DFT results

At the ωB97X-D3(BJ) level, the gas-phase ligand exchange Ir(acac)(cod) + TiCl4 → Ir(cod)Cl + Ti(acac)Cl3 (acac: acetylacetonate, cod: 1,5-cyclooctadiene) shows a singlet TS entropy with respect to the isolated reactants (step 2 of 2, 298 K, 1 bar) of -185.8 J/(mol K) and a change in zero-point energy from the free reactants to the transition state of step 2 of 2 on the singlet surface of 2.5 kJ/mol. According to ωB97X-D3(BJ), the gas-phase ligand-exchange reaction SnCl₄ + BBr₃ → SnBrCl₃ + BBr₂Cl has a ΔS‡ (298 K, 1 bar, singlet path, relative to separated reactants) of -172.3 J/(mol K) and a ΔZPE‡ (singlet path, relative to separated reactants) of 1.8 kJ/mol. At the ωB97X-D3(BJ) level, the gas-phase ligand-exchange reaction WO₂Cl₂ + BBr₃ → WO₂BrCl + BBr₂Cl shows a singlet TS entropy with respect to the isolated reactants (step 2 of 2, 298 K, 1 bar) of -175.4 J/(mol K) and a change in zero-point energy from the free reactants to the transition state of step 2 of 2 on the singlet surface of 1.0 kJ/mol. At the ωB97X-D3(BJ) level, the gas-phase reaction Mo(N(CH3)2)4 + Si(NH2)4 → Mo(N(CH3)2)3(NH2) + Si(NH2)3(N(CH3)2) (second reactant: a molecular model of an amino group; surface modeled: silicon nitride) shows a singlet TS entropy with respect to the isolated reactants (step 1 of 2, 298 K, 1 bar) of -198.6 J/(mol K) and a change in zero-point energy from the free reactants to the transition state of step 1 of 2 on the singlet surface of 9.3 kJ/mol.